Computed values

Task: estimate the r2SCAN result for P migration by the interstitial mechanism in W in Pm-3n (at the highest saddle for diffusion in three dimensions, P next to 5 W).
Answer: net Bader charge of phosphorus -0.98 e and V$_{Bader}$(P) 13.2 Å^3

Q: What does DD-r2SCAN + one-dimensional multiphonon theory with HSE06 coupling give for F at an interstitial site adjacent to O at an interstitial site in diamond cubic Si in #227 (net spin 1 μB at charge 0 and 0 μB at charge -1, in a metastable form at charge -1) (remark: one charge is never the lowest (negative U); one charge would lose its carrier to a band; such values missed their lab check badly, and real capture can be far faster)?
A: The σ$_{n}$ (direct multiphonon, 300 K, q = 0) is 5.8e-16 cm².

Task: estimate the TASK result for C on Si's site near the interface of Si4O5N2 on Si(001) (1.5 Å into the amorphous Si4O5N2 from interface 2, at a site bonded to 1 N + 3 O) (remark: one site in one model; shallow levels aren't counted).
Answer: equilibrium charge state for any Fermi level position in the Si gap 0.00 e

Task: estimate the DLPNO-CCSD(T)/CBS//B3LYP-D4 plus ωB97M-V/SMD solvation result for the silicon nitride wet-etch step in which H2O cleaves the Si-N bond of the model cluster Si(NH$_{2}$)$_{2}$(OH)-NHSiH$_{3}$ in aqueous solution (no further explicit waters, etchant at 1 mol/L, associative path) (remark: this method missed its lab check).
Answer: complexation free energy at 25 °C (reactant complex minus separated reactants) 8.8 kJ/mol, free energy of TS1 (Si–O formation with H transfer) relative to the isolated reactants at 25 °C 103.0 kJ/mol, Gibbs free energy change for forming the intermediate adduct from the separated reactants at 25 °C -7.8 kJ/mol, free-energy change from the separated reactants to the second transition state (Si–N bond scission accompanied by hydrogen transfer) at 25 °C 96.7 kJ/mol and Gibbs free energy change from the separated reactants to the product complex at 25 °C -17.7 kJ/mol

Q: What does r2SCAN ΔSCF on r2SCAN+rVV10 geometries give for a C atom (in C4H12N, which has no bond to the surface; bonded to 3 H and C; one of 2 alike) of reacted HNEt2 (turned into C4H12N (with H from the slab, with no bond to the surface)) on α-quartz SiO$_{2}$(0001) with a geminal silanol surface concentration of 9.7 × 10¹⁴ cm⁻² (coverage 0.70 per nm²) (remark: its lab check passed, but had no case like this; other products may be lower)?
A: The C 1s core-level binding energy (CLBE, from the surface's pre-adsorption vacuum level, aligned to one measured peak) is 291.02 eV.

Q: What does HSE06 give for Y on Zr's site in HfZrO4 in Pc (polar orthorhombic phase, Hf and Zr in alternate (001) planes, charge 0, spin 1/2, about C1 symmetry, nucleus: Zr with 7 O at 1.98 to 2.27 Å, 3.12 Å from the atom with the most spin) (remark: a lower, rearranged state exists; the isotropic part is numerically unsure by about 3 MHz; the isotropic part lacks core polarization)?
A: The a$_{iso}$(⁹¹Zr) is 3.05 MHz.

Q: What does ωB97M-V/C-PCM//B3LYP-D4 give for the cleavage of the Ga–N bond by H$_{3}$PO$_{4}$ in water for the GaCl$_{2}$(H$_{2}$O)-NH$_{2}$ cluster model of GaN (3 further explicit waters, etchant at 1 mol/L, a path on which the metal first binds the new group) (remark: this method missed its lab check; the metal has fewer neighbors than in many solids, so may react far more easily than its film; the metal may hold too few waters; ωB97M-V's barriers on metals are below measured ones)?
A: The largest free energy barrier at 25 °C measured from the reactants or any preceding minimum is 48.3 kJ/mol and the log10 k (Eyring, per bond, k in s⁻¹, 25 °C, 1 M etchant) is 4.3.

Task: estimate the r2SCAN+rVV10 result for polar orthorhombic (Pca21) HfO2 with Gd on 12.5% of the cation sites and compensating vacancies on 3.12% of the O sites ((001) film at -2% biaxial strain, one quasi-random Hf28Gd4O62 cell, uniform polarization reversal with the polar and spacer layers swapping roles) (remark: includes an atom's hop to another site).
Answer: mean anion displacement relative to the cations 0.483 Å and average dynamical charge per anion along the switching path -2.05 e